Crystal; Space group; Case; Functional; Remark; Result
AlCdSbTe; R3m, rhombohedral; neutral vacancy on the Al sublattice (VAl); r2SCAN+rVV10; -; change of the net moment by a vacancy 2.45 μB
GeO3Tl2; Cmc2_1, orthorhombic; -; r2SCAN+rVV10; -; "shear modulus 18 GPa; Young's modulus 44 GPa"
FeO6SbSr2; C2/m, monoclinic; share: 12; HSE06 with 12% exact exchange; -; band gap by HSE06 with 12% exact exchange 1.98 eV
HfNZr(10-11); P3m1, trigonal; -; the study of adsorption in HSE06+D4 (starting from r2SCAN's structures); on one of two sides that nearly tie; adsorption energy of H by HSE06+D4 -1.61 eV
CDy2O5; Cmcm, orthorhombic; -; r2SCAN; -; "density 7.19 g/cm³; energy above competing phases -31 meV/atom"
Mn3Pt5; Cmmm; -; r2SCAN; -; "largest atomic moment 4.04 μB; magnetisation 0.42 T; size of the spin polarisation at Fermi level 18 %; lead of parallel spins over the best other order -132 meV per magnetic atom"
GaHgSbTe; R3m, rhombohedral; -; HSE06+D3; -; "calculated least direct gap 0.43 eV; calculated band gap with spin-orbit coupling 0.15 eV; density 7.12 g/cm³; energy above competing phases 20 meV/atom"
FeIr2; Immm, orthorhombic; dilute limit of Ge doping; r2SCAN; -; "heat of solution of Ge -0.14 eV; heat of solution of Ge at saturation 0.50 eV; change of volume by one atom of Ge 0.4 Å³"
ordered In0.875Al0.125As; F-43m, cubic; -; HSE06; -; energy of formation -0.37 eV per atom
calcium metagermanate perovskite(021); Pnma, orthorhombic; -; r2SCAN; -; surface energy 1.28 J/m²
AlCHfTa(0001); P-6m2, hexagonal; -; LDA; -; surface energy 2.13 J/m²
CuLuS3Sr(130); Cmcm, orthorhombic; -; RPBE; -; "adsorption energy of O by RPBE 1.52 eV; adsorption energy of CO by RPBE -0.50 eV; adsorption energy of O less that of CO by RPBE 2.03 eV"
Hf3Cu4Ga4; Immm; (015) surface; r2SCAN; -; work function 4.30 eV
Ag2CdS3SiTe; Cm, monoclinic; C dopant on a S site (CS); the study of a defect (r2SCAN, against HSE06's band edges); -; defect's formation energy in mid-gap, under the growth that favours it 3.19 eV
Ge4Ni7; Imm2, orthorhombic; -; r2SCAN; -; "shear modulus 60 GPa; Young's modulus 162 GPa"
KO6Rb3Te2; P-3m1, trigonal; -; r2SCAN; -; "depth of the self-trapped electron's level 1.55 eV; electron self-trapping energy 0.55 eV; depth of the level of an electron self-trapped on Te 1.55 eV"
Co2Hf2In5Zr2; Pbam, orthorhombic; -; r2SCAN; -; energy of formation -0.36 eV per atom
Co2In8Tc; Cmmm, orthorhombic; -; r2SCAN; -; calculated band gap 0.00 eV
N3SY4; R-3m, rhombohedral; -; r2SCAN; -; energy of formation -2.04 eV per atom
Al2GeTe; I-42d, tetragonal; -; r2SCAN+rVV10; -; "shear modulus 33 GPa; Young's modulus 82 GPa"
rock-salt YN; Fm-3m; (100) surface; r2SCAN; -; adsorption energy of whole H2 in r2SCAN -0.08 eV
Sr2SnSe4; Ama2; -; r2SCAN; -; electronic permittivity by r2SCAN 5.66
F40Mg7Sb8Sn; P1, triclinic; -; r2SCAN; -; energy of formation -2.94 eV per atom
NiTi3Zn2; P-3m1, trigonal; -; r2SCAN+rVV10; -; bulk modulus 139 GPa